Calculated properties

V8CdIr7 in I4mm, middle pair by r²SCAN+SOC → DOS near EF (about ±0.4 eV) 0.909 states/eV per atom
Mg₄Pt₃ intermetallic in #166, (0001) slab, 21.2-Å-thick slab by WC (remark: doubtful: it includes the strain energy of another functional's geometry) → γ_surf 0.97 J/m2
Mg₃AgIn₁₂ intermetallic in #123, gallium on the indium site (site 2 of 5), 8.33% Ga-doped by PBEsol → DOS near EF (about ±0.4 eV) 0.386 states/eV per atom
niobium chromium phosphide NbCrP in #189, (101̄0) slab, 22.1-Å-thick slab by MACE-MPA-0 (machine-learned potential) → γ_surf 2.11 J/m2